Simulation summary

Crystal  Symmetry  Theory  Energy of formation [eV/atom]
NpTl2Cl6  P21/c, No. 14  r2SCAN+U  -1.7
PaHf2Se6  C2/m  r2SCAN+rVV10  -1.5
PbFr6F8  R-3, No. 148  r²SCAN  -2.7
V3Nb5S20  Cm, No. 8  r2SCAN+rVV10  -1.0
Nb3TaS6  P6322, No. 182  r²SCAN  -1.3
CuFeLa3  C2/m, No. 12  r²SCAN  0.0
Al3Zn8Ba3  Immm, No. 71  r²SCAN  -0.2
Co2OF3  Cmcm, No. 63  r2SCAN+U  -2.0
MoVSe2S2  P-6m2, No. 187  r2SCAN+rVV10  -0.9
C7H6CoN4  C2/c, No. 15  r2SCAN+rVV10  0.1
Ga2NbHf3  Cmmm, No. 65  r²SCAN  -0.4
BiIn3  P4/mmm, No. 123  r2SCAN+rVV10  0.0
AuRu4Hf5  P4/mmm, No. 123  r²SCAN  -0.8
MgSc2Si2  P4/mbm, No. 127  r²SCAN  -0.7
Pa2Cs3Se5F2  I4/mmm, No. 139  r2SCAN+rVV10  -2.1
C19H16N2  P-1, No. 2  r2SCAN+rVV10  0.0
NpYPb2O6  P21/c, No. 14  r2SCAN+U  -2.6
Cu5Co5Y2  Pmmm, No. 47  r²SCAN  -0.1
Ti4Bi8O21  C2, No. 5  r²SCAN  -2.0
BiAg6Br12  R-3, No. 148  r2SCAN+rVV10  -0.4
ZrMnSi2  Pbam  r²SCAN  -0.6
NiMnP2  Pmc21, No. 26  r²SCAN  -0.5
TlAgTeCl6  P312  r2SCAN+rVV10  -0.8
GaBi  Fmmm  r2SCAN+rVV10  0.2